r²SCAN+rVV10 run on SrCaTiNbO6 (space group F-43m), (210) surface finished: E_surf = 1.6 J/m^2
r²SCAN+rVV10 run on Hg₈Cd₃MoTe₁₂ (111) surface (space group No. 1) finished: E_surf = 0.3 J/m^2
r2SCAN run on gallium niobate (GaNbO₄) (space group No. 12), (001) surface plane finished: E_surf = 0.7 J/m^2
r2SCAN run on PmAg4Cd (space group F-43m), (111) surface finished: E_surf = 1.0 J/m^2